Cs2SI3ClBr2 [Fmm2] was studied in PBEsol, where its harmonic average of the effective mass of holes over crystal directions equals 0.747 m₀, its polycrystalline shear modulus in the Voigt-Reuss-Hill approximation equals 5.95 GPa, its Young's modulus (Voigt–Reuss–Hill average) equals 15.20 GPa, its ω_max(Γ) of the simulation cell equals 287.6 1/cm, its energy relative to the composition-weighted average of Cs2SCl4Br2 and Cs2SI4Br2 in their I4/mmm forms equals 10.51 meV/atom and its νH equals 0.276.

Within HSE06, Cu2TlAlS4 [I-4] is found to have a harmonic average of the effective mass of holes over crystal directions of 0.421 m₀.

BaSr2SiO5 [Fmmm] was studied in r2SCAN (remark: doubtful), where its harmonic average of the effective mass of holes over crystal directions equals 1.098 m₀.

CsPbAlCl6 [P312] was studied in PBEsol (remark: doubtful), where its harmonic average of the effective mass of holes over crystal directions equals 5.318 m₀.

Within LDA, Y2In2AlN5 [R-3m] is found to have a harmonic average of the effective mass of holes over crystal directions of 0.608 m₀.

Within AK13, Cd3Zn4S7 [R3m] is found to have a harmonic average of the effective mass of holes over crystal directions of 0.813 m₀.

Rb2ScGaBr6 [R-3] was studied in vdW-DF3-opt1 (remark: doubtful), where its harmonic average of the effective mass of holes over crystal directions equals 0.819 m₀.

Within N12-SX, Cs2K2AuCl3 [P4/mmm] is found to have a harmonic average of the effective mass of holes over crystal directions of 0.950 m₀ and an energy relative to the composition-weighted average of K4AuCl3 and Cs4AuCl3 in their Pm-3m forms of 33.81 meV/atom.

Within r2SCAN, CaFe2S4 [I4/m] is found to have a harmonic average of the effective mass of holes over crystal directions of 1.126 m₀ and a largest on-site spin moment of 3.383 Bohr magnetons.

Within LAK, LiHfPtIn [F-43m] is found to have a harmonic average of the effective mass of holes over crystal directions of 0.515 m₀.

Within MS0, AgHBrI [Pm] (remark: doubtful: the gap is so narrow that the bands may be inverted) is found to have a harmonic average of the effective mass of holes over crystal directions of 0.358 m₀.

TiHfPtSe6 [P312] was studied in vdW-DF2, where its harmonic average of the effective mass of holes over crystal directions equals 0.351 m₀.

Mg3NBi [Pm-3m] was studied in AM05, where its harmonic average of the effective mass of holes over crystal directions equals 0.110 m₀.

Cs3KAu2P2 [Pm] was studied in HSE06, where its harmonic average of the effective mass of holes over crystal directions equals 1.226 m₀.

Within r2SCAN, KNa2Au3SbP [R3m] is found to have a harmonic average of the effective mass of holes over crystal directions of 0.208 m₀, an ω_max(Γ) of the simulation cell of 328.8 1/cm and an energy relative to the composition-weighted average of KNa2Au3P2 and KNa2Au3Sb2 in their R-3m forms of 7.512 meV/atom.

KLiTl2O2 [Cm] was studied in PBEsol, where its harmonic average of the effective mass of holes over crystal directions equals 1.571 m₀, its polycrystalline shear modulus in the Voigt-Reuss-Hill approximation equals 11.71 GPa, its Young's modulus (Voigt–Reuss–Hill average) equals 29.92 GPa, its νH equals 0.277 and its longitudinal acoustic velocity (polycrystalline average) equals 2.435 km/s.